Bi1 Ge1 Te3 [No. 162]
functional: rVV10
remark: without LO-TO splitting
highest Γ-point phonon frequency: 263 1/cm

Ta5RhPt4 [P4/mmm]
functional: GGA-PBEsol
remark: without LO-TO splitting
highest Γ-point phonon frequency: 206 1/cm

MoCo2 [P63/mmc]
functional: r²SCAN
remark: without LO-TO splitting
highest Γ-point phonon frequency: 411 1/cm

Pd1 Se1 Y2 [No. 166]
functional: SevenNet-l3i5 (machine-learned potential)
remark: without LO-TO splitting
highest Γ-point phonon frequency: 150 1/cm

I1 Rh1 Se1 [No. 11]
functional: rev-vdW-DF2
remark: without LO-TO splitting
highest Γ-point phonon frequency: 252 1/cm

Pt1 Se4 Te1 [No. 12]
functional: rVV10
remark: without LO-TO splitting
highest Γ-point phonon frequency: 186 1/cm

CaPb4S5 [Immm]
functional: DFT-LDA
remark: without LO-TO splitting
highest Γ-point phonon frequency: 255 1/cm

Cs2 I6 Ta1 [No. 225]
functional: PET-OMat-S (machine-learned potential)
remark: without LO-TO splitting
highest Γ-point phonon frequency: 146 1/cm

P1 Se4 Y1 [No. 2]
functional: PET-MAD-S 1.6+D3(BJ) (machine-learned potential)
remark: without LO-TO splitting
highest Γ-point phonon frequency: 474 1/cm

Ca2 O3 Zn1 [No. 71]
functional: MACE-MPA-0 (machine-learned potential)
remark: without LO-TO splitting
highest Γ-point phonon frequency: 448 1/cm

In1 La1 Mg1 Sr1 [No. 216]
functional: PET-OMAD-S (machine-learned potential)
remark: without LO-TO splitting
highest Γ-point phonon frequency: 172 1/cm

Ir1 Pt1 Rh2 [No. 166]
functional: GGA-PBEsol
remark: without LO-TO splitting
highest Γ-point phonon frequency: 234 1/cm

SbGaS2Te [Cc]
functional: GGA-PBEsol
remark: without LO-TO splitting
highest Γ-point phonon frequency: 356 1/cm

Au2 Ba2 Sn1 [No. 71]
functional: SevenNet-l3i5 (machine-learned potential)
remark: without LO-TO splitting
highest Γ-point phonon frequency: 73 1/cm

C4 Ti2 V3 [No. 12]
functional: GGA-PBEsol
remark: without LO-TO splitting
highest Γ-point phonon frequency: 749 1/cm

Au4Al3 [I4/mmm]
functional: GGA-PBEsol
remark: without LO-TO splitting
highest Γ-point phonon frequency: 348 1/cm